With r2SCAN, we obtain for an In atom (bonded to 5 O; 2.48 Å from the defect) at an O vacancy holding one H (charge -1; as H on metal; the missing O was bonded to 2 In and 2 Zn; nearest metals Zn at 2.1 Å, Zn at 2.2 Å, In at 2.5 Å, In at 2.5 Å and In at 3.2 Å) in amorphous indium-zinc oxide (2:1 In:Zn) (remark: not checked against measurements; a learned potential made the glass; the structure isn't a minimum in HSE06; it may ionize in a larger cell; metals trap two of the electrons, and in HSE06 such forms are almost never as stable as charge +1; includes a lasting rearrangement of the glass; without the cell's charged background, about 0.2 eV higher per unit of positive charge; with the core hole its sign may differ) a ΔEB(In 1s, initial state) with respect to the pristine-film In average of 0.41 eV and an initial-state contribution to the In 1s binding energy shift, referenced to the same atom with no defect present of 0.18 eV.

Calculations on an In atom (bonded to 6 O; 2.66 Å from the defect) at interstitial H (charge +1; as a hydroxyl; nearest metals Ga at 2.2 Å, Ga at 2.5 Å, In at 2.7 Å, In at 2.8 Å and Ga at 2.8 Å) in amorphous indium-gallium oxide (2:1 In:Ga) with r2SCAN (remark: not checked against measurements; a learned potential made the glass; without the cell's charged background, about 0.2 eV higher per unit of positive charge; with the core hole its sign may differ) yield a ΔEB(In 1s, initial state) with respect to the pristine-film In average of -0.15 eV and an initial-state contribution to the In 1s binding energy shift, referenced to the same atom with no defect present of 0.33 eV.

With r2SCAN, we obtain for an In atom (bonded to 6 O; 3.35 Å from the defect) at an O vacancy holding two H (charge 0; as two H on metals; the missing O was bonded to 3 In; nearest metals In at 2.0 Å, In at 2.3 Å, In at 2.5 Å, Zn at 2.9 Å and In at 3.4 Å) in amorphous indium-zinc oxide (5:1 In:Zn) (remark: not checked against measurements; a learned potential made the glass; with the core hole its sign may differ) a ΔEB(In 1s, initial state) with respect to the pristine-film In average of -0.50 eV and an initial-state contribution to the In 1s binding energy shift, referenced to the same atom with no defect present of -0.17 eV.